{"compound": "Ta3Si5C8", "space_group": "Pm", "system": "gallium atom occupying a silicon lattice site (site 4 of 5), 1 in 10", "method": "r2SCAN", "unit-cell parameter a [angstrom]": 5.653, "lattice parameter b [angstrom]": 3.196, "c-axis lattice parameter [angstrom]": 10.62, "average distance from the dopant site to its 4 nearest neighbors [angstrom]": 2.043, "atomic volume change ΔΩ/Ω_0 [%]": 1.335}
{"compound": "Nb2Mn3Pt", "space_group": "R-3m", "system": "neutral manganese-on-platinum antisite defect, 24-atom cell, from the pure elements", "method": "PBEsol", "energy of formation [eV]": 0.9}